Simulation summary

| Compound | Symmetry | System | Method | Remark | Highest phonon wavenumber at q = 0 (without LO–TO splitting) [cm-1] |
|---|---|---|---|---|---|
| Pb5HgS6 | P-6m2 | - | PET-OMat-S (machine-learned potential) | without LO-TO splitting | 242 |
| Ga2BAs3 | Imm2 | -1% biaxial strain in the (010) plane | GGA-PBE | without LO-TO splitting | 591 |
| TaTeF$_2$ | P4/mmm, no. 123 | - | WC | without LO-TO splitting | 550 |
| TiMoN$_2$ | P-3m1, no. 164 | at 15 GPa | GGA-PBE | without LO-TO splitting | 648 |
| ScSi$_2$NbO$_8$ | I-4m2, no. 119 | - | MACE-MPA-0 (machine-learned potential) | without LO-TO splitting | 977 |
| ordered MgS$_{0.5}$Se$_{0.5}$ | P3m1, no. 156 | - | GGA-PBEsol | without LO-TO splitting | 365 |
| MgCdGa4O8 | F-43m | - | SevenNet-0+D3(BJ) (machine-learned potential) | without LO-TO splitting | 741 |
| BaSb$_2$O$_6$ | P-31m, no. 162 | - | GGA-PBEsol | without LO-TO splitting | 643 |